Calculated properties

formula; symmetry; case; theory; remark; result
MgO2Zn; Pmmn; (010)-plane biaxial strain: -1%; rigid-ion Morse (force field); -; "strain energy 2.078 meV/atom; mean in-plane normal stress in the tension-positive convention -3.667 GPa"
antifluorite sodium sulfide; Fm-3m; (001)-plane biaxial strain: -1.6%; r²SCAN; -; "strain energy 2.957 meV/atom; mean in-plane normal stress in the tension-positive convention -1.119 GPa"
C2HfSi; P6_3mc; (0001)-plane biaxial strain: -0.75%; PBEsol; -; "strain energy 1.328 meV/atom; mean in-plane normal stress in the tension-positive convention -2.130 GPa"
Al2Ga4P3Sb3; P-4m2; -1.2% strain applied along the [110] axis; PBE; -; "strain energy 0.821 meV/atom; axial stress under uniaxial loading (tensile positive) -0.812 GPa"
anatase (titanium dioxide); -; (001)-plane biaxial strain: +0.75%; CHGNet 0.3.0 (machine-learned potential); -; "strain energy 0.931 meV/atom; mean in-plane normal stress in the tension-positive convention 1.723 GPa"
MoNbW2; P2/m; +2% biaxial strain parallel to (001), zero out-of-plane strain; SevenNet-0 (machine-learned potential); -; "strain energy 21.97 meV/atom; mean in-plane normal stress in the tension-positive convention 10.10 GPa"
Ba2OS; R-3m; (0001)-plane biaxial strain: -1%; PBE+D3(BJ); -; "strain energy 1.658 meV/atom; mean in-plane normal stress in the tension-positive convention -1.003 GPa"
InN2Sc; R-3m; +3% strain applied along the [1-100] axis; HSE06+D3(BJ); doubtful: it includes the strain energy of another functional's geometry; strain energy 25.72 meV/atom
NbO4Zr; P-4m2; (001)-plane biaxial strain: -1.5%; r²SCAN; -; "strain energy 9.737 meV/atom; mean in-plane normal stress in the tension-positive convention -9.340 GPa"
Ta2Nb2CN3; I4/mmm; -1.5% biaxial strain in the (001) plane; PET-OMAD-S (machine-learned potential); -; "strain energy 11.56 meV/atom; mean in-plane normal stress in the tension-positive convention -11.97 GPa"
InGaSeTe; R3m; -1.5% biaxial strain in the (0001) plane; PBE+D3(BJ); -; "strain energy 3.575 meV/atom; mean in-plane normal stress in the tension-positive convention -1.276 GPa"
TiSiC2; P63mc; +1.5% biaxial strain in the (0001) plane; PBE; -; "strain energy 5.196 meV/atom; mean in-plane normal stress in the tension-positive convention 4.812 GPa"
CoNi2Cu2; R3m; -0.5% biaxial strain in the (0001) plane; EAM (force field); -; "strain energy 0.614 meV/atom; mean in-plane normal stress in the tension-positive convention -1.773 GPa"
As2In4PSb; Pm; -3% strain along [010], no Poisson relaxation; LDA; -; "strain energy 8.462 meV/atom; axial stress under uniaxial loading (tensile positive) -3.234 GPa"
InO6Sc3; Cm; (010)-plane biaxial strain: +2.4%; PBE; -; "strain energy 12.18 meV/atom; mean in-plane normal stress in the tension-positive convention 6.604 GPa"
LiBiO2; P4mm; +1.5% biaxial strain in the (100) plane; vdW-DF2; doubtful: the cell's symmetry or starting geometry may have kept it from a lower structure; "strain energy -0.381 meV/atom; mean in-plane normal stress in the tension-positive convention -0.178 GPa"
beta-tridymite silica; P6_3/mmc; -3% biaxial strain parallel to (11-20), zero out-of-plane strain; BKS (force field); -; "strain energy 37.80 meV/atom; mean in-plane normal stress in the tension-positive convention -12.52 GPa"
Ga2InN3; P6_3mc; (0001)-plane biaxial strain: -1%; PET-MAD-S 1.6 (machine-learned potential); -; "strain energy 2.886 meV/atom; mean in-plane normal stress in the tension-positive convention -3.660 GPa"
HfMoO5; Pm; +1.5% biaxial strain parallel to (001), zero out-of-plane strain; PET-OMat-S+D3(BJ) (machine-learned potential); -; "strain energy 6.030 meV/atom; mean in-plane normal stress in the tension-positive convention 4.559 GPa"
Al2NP; R3m; (0001)-plane biaxial strain: +3%; LDA; -; "strain energy 17.35 meV/atom; mean in-plane normal stress in the tension-positive convention 6.213 GPa"
Co5Fe4Ni; P4/mmm; +3% strain along [100], no Poisson relaxation; PET-OMat-S (machine-learned potential); -; "strain energy 6.491 meV/atom; axial stress under uniaxial loading (tensile positive) 5.947 GPa"
HgZnSSe; P3m1; +1.6% biaxial strain in the (0001) plane, other dimensions held; LDA; -; "strain energy 5.061 meV/atom; mean in-plane normal stress in the tension-positive convention 2.118 GPa"
GeSi6Sn; Amm2; +1.6% strain applied along the [010] axis; GFN1-xTB (tight binding); -; "strain energy 1.925 meV/atom; axial stress under uniaxial loading (tensile positive) 1.658 GPa"
zinc indium selenide; Aem2; (001)-plane biaxial strain: -2.4%; PBEsol; -; "strain energy 5.481 meV/atom; mean in-plane normal stress in the tension-positive convention -1.404 GPa"
wurtzite indium antimonide; -; +0.75% strain applied along the [1-100] axis; r²SCAN; -; "strain energy 0.364 meV/atom; axial stress under uniaxial loading (tensile positive) 0.439 GPa"
calcite-type indium borate; -; (10-10)-plane biaxial strain: -1.5%; PET-OMAD-S (machine-learned potential); -; "strain energy 3.799 meV/atom; mean in-plane normal stress in the tension-positive convention -3.855 GPa"
AlAsGaN; Pmm2; sheared by +5.4% between the [001] and [100] axes; PET-MAD-S 1.6 (machine-learned potential); -; "strain energy 11.58 meV/atom; stress in shear 4.282 GPa"
lithium indium oxide; I4_1/amd; (001)-plane biaxial strain: +1.5%; r²SCAN+rVV10; -; "strain energy 3.482 meV/atom; mean in-plane normal stress in the tension-positive convention 3.604 GPa"
CuTa; R-3m; (0001)-plane biaxial strain: +1.5%; PET-MAD-S 1.6 (machine-learned potential); -; "strain energy 7.090 meV/atom; mean in-plane normal stress in the tension-positive convention 4.563 GPa"
Hg3ZnCdSeTe4; Cm; +2.4% biaxial strain in the (010) plane, other dimensions held; Stillinger-Weber (force field); -; "strain energy 11.55 meV/atom; mean in-plane normal stress in the tension-positive convention 2.368 GPa"
AlAs2Ga2P; Cm; (001)-plane biaxial strain: -1%; PET-OMAD-S (machine-learned potential); -; "strain energy 1.735 meV/atom; mean in-plane normal stress in the tension-positive convention -1.273 GPa"
α-silicon nitride; -; (0001)-plane biaxial strain: +2.4%; WC; doubtful: it includes the strain energy of another functional's geometry; strain energy 8.097 meV/atom